Simulation summary

formula & system & method & remark & result \\
\hline
surface-chlorinated ($\bar{1}$11)-oriented monoclinic HfO$_2$ carrying 2.3 terminally bound and 6.9 bridge-bonded Cl per nm² & reaction Cl* + MoF6 → F* + MoF5Cl, 1.31 nm² of surface per supercell & rev-vdW-DF2//r2SCAN+rVV10 & not checked against measurements; includes the strain of a crowded layer & reaction energy (from the separated reactants to the adsorbed products) -0.32 eV; reaction energy (from the separated reactants to the separated products) -0.02 eV; desorption energy of the gaseous product 0.30 eV \\
bare (0001) face of ruthenium & reaction HfCp(NMe2)3 → C11H22HfN3* + H* (by C-H scission; HfCp(NMe2)3 = (cyclopentadienyl)tris(dimethylamido)hafnium) at a full inhibitor layer of butyltrihydroxysilane (bound by Si(nBu)(OH)3 → SiC4H11O3* + ½ H2; 5.1 per nm²), less one molecule per cell,, 1.57 nm² of surface per supercell & r2SCAN+rVV10 & not checked against measurements; a product has no bond to the surface, and might desorb; the reference layer relaxed to a lower form & reaction energy (from the separated reactants to the adsorbed products) 0.45 eV \\